Calculated properties

r²SCAN gives LiSi₂As₃ (Cc, monoclinic) a conduction-band density-of-states effective mass of 0.79 m₀, an effective density of states in the conduction band at 300 K of 1.8e+19 per cm³, a CB1–CB2 separation of 0.63 eV, an effective hole mass of 0.40 m₀, a hole density-of-states effective mass of 0.69 m₀ and a valence-band effective DOS at 300 K of 1.4e+19 per cm³.